DFT results

| Formula | Space group | Case | Theory | Remark | Electrical resistivity in the T → 0 limit [μΩ-cm] | Residual electrical resistivity normalized by defect concentration [μΩ cm per % of sites] |
|---|---|---|---|---|---|---|
| RuAl | Pm-3m | randomly placed Ga atoms on Al sites, 6.1 per 100 lattice sites, or 12% of the Al sites, atoms at rest, averaged over directions | PBEsol + Kubo-Greenwood | the extrapolation to zero broadening is over 20% unsure | 2.2 | 0.36 |
| TiSi2 | No. 63 | randomly distributed O interstitials, 12.1 per 100 lattice sites, begun on the site that a later DFT search found, atoms at rest, averaged over directions | PBEsol + Kubo-Greenwood | not checked against measurements | 202 | 17 |